Calculated properties

[ωB97X-D3(BJ)] gaseous Hf(GeH3)(NMe2)3⁻, doublet, anion of: tris(dimethylamido)(germyl)hafnium (remark: the ion is at best metastable): Hirshfeld charge q(Hf) = 0.44 e, Hirshfeld charge on the germyl ligand = -0.49 e, algebraically smallest sum of Hirshfeld atomic charges over one N(CH₃)₂ ligand = -0.37 e, most positive Hirshfeld partial charge on a single N(CH3)2 ligand = -0.29 e, Hirshfeld spin population ρ_spin(Hf) = 0.67, Hirshfeld spin population on the germyl ligand = 0.13